Calculated properties

RP Sr5Ti4O13 with 2 Al substituted for Ti and 1 O vacancy in a 2-formula-unit cell, lowest-energy arrangement found, stress-free, in C2, axes from the undistorted RP structure with a ≤ b / LDA (remark: not checked against measurements) / lattice parameter a 3.809 Å / lattice parameter b 3.809 Å / unit-cell edge length c 35.539 Å / V per formula unit 257.83 Å^3 / mean angle subtended at a shared anion by adjacent octahedral cations 171.0 deg
BaTiO3 (perovskite, 8 f.u. cell, 1 La in place of Ba, 1 Al in place of Ti), single SQS realization in space group R3m, no external stress, a ≤ b ≤ c in the pseudocubic frame / r²SCAN+rVV10 (remark: not checked against measurements) / lattice parameter a 3.970 Å / lattice parameter b 3.970 Å / unit-cell edge length c 3.970 Å / V per formula unit 62.58 Å^3 / mean angle subtended at a shared anion by adjacent octahedral cations 174.6 deg